DFT results

* the reaction CHC* → C2* + H* on Ni/Si-terminated NiSi(010) (axes b < a < c): optB88-vdW//rev-vdW-DF2 (remark: the same calculation in rev-vdW-DF2 missed its lab check; the surface itself rearranges) activation barrier from the adsorbed reactant 1.05 eV
* the reaction CH3CNCH3* → CH3CNCH2* + H* on Al-terminated θ-CuAl2(001): rev-vdW-DF2 (remark: this method missed its lab check) activation barrier from the adsorbed reactant 0.85 eV